DFT results

Task: estimate the DFT (PBEsol) result for ScNi4Cu in F-43m, no. 216.
Answer: heat of formation -0.31 eV/atom

Task: estimate the MACE-MPA-0 (machine-learned potential) result for RuW3CN3 in Amm2, no. 38.
Answer: heat of formation -0.12 eV/atom

Q: What does PET-MAD-S 1.6+D3(BJ) (machine-learned potential) give for BaSrS2O8 in R-3 (at 10 GPa)?
A: The softest optical mode frequency at q = 0 (negative if unstable) is -61.62 cm⁻¹.

Q: What does PET-OMAD-S (machine-learned potential) give for Al5Ga in C2, no. 5?
A: The frequency of the highest optical mode at Γ in the computed cell is 417.7 cm⁻¹.

Task: estimate the HSE06 hybrid DFT result for aluminum nitride.
Answer: calculated electronic band gap 5.62 eV
As measured, AlN (P63mc) has a band gap of 6.2 eV (adamantine, 300 K).

Q: What does HSE06 hybrid DFT give for Cs2CdGeS4 in I-4?
A: The heat of formation is -0.95 eV/atom.

Task: estimate the PET-OMat-S (machine-learned potential) result for ScZrRh6 in P4/mmm.
Answer: bulk modulus B 202 GPa

Task: estimate the HSE06 hybrid DFT result for ZnTaVO6 in P1 (+3% biaxial strain in the (001) plane).
Answer: calculated electronic band gap 4.04 eV

Task: estimate the DFT (PBEsol) result for AlMo7 in P4/mmm, no. 123.
Answer: elastic tensor component C33 371.7 GPa, elastic tensor component C44 101.9 GPa, Poisson's ratio ν_H in the Hill approximation 0.318, aggregate compressional wave velocity V_P 6.389 km s⁻¹, v_t (polycrystal) 3.303 km s⁻¹ and Debye temperature Θ_D from the average sound velocity 444.3 K

Q: What does AM05 give for Sr5S4Se in C2/m, no. 12 (remark: doubtful: it includes the strain energy of another functional's geometry)?
A: The heat of formation is -2.07 eV/atom.

Q: What does DFT-LDA give for MgIn2SeS3 in P1?
A: The effective mass of electrons is 0.18 m₀.

Task: estimate the r2SCAN+D3(BJ) result for cinnabar-type mercury selenide (+1.5% (11-20) biaxial strain).
Answer: strain component in the direction normal to (11-20) -0.899 %

Task: estimate the WC result for YSc2AlN4 in R-3m, no. 166 (remark: doubtful: the gap is so narrow that the bands may be crossed or inverted).
Answer: calculated electronic band gap 0.12 eV

Task: estimate the DFT (PBEsol) result for LuB2C2 in P4/mbm, no. 127.
Answer: electron-phonon resistivity at 300 K 16.0 uOhm cm

Q: What does HSE06 hybrid DFT give for Mg2ScPb in P4/mmm, no. 123?
A: The heat of formation is -0.30 eV/atom.

Task: estimate the PET-OMat-S (machine-learned potential) result for Cs2Al2P2S in C2/m.
Answer: bulk modulus B 25 GPa